First-principles data

Formula, Case, Method, Remark, Harmonic normal-mode frequency [cm-1]
(2×1)-reconstructed Si(100) surface with each dimer capped by one NH2 and one H and all NH2 on the same side of the row, "band of the scissor of NH2 bonded to Hf and Si (one mode per cell) at the reacting site after the step N-H* + HfCl4 → N-HfCl3* + HCl, 1.2 nm² cell", rev-vdW-DF2, the product may have lower forms, 1494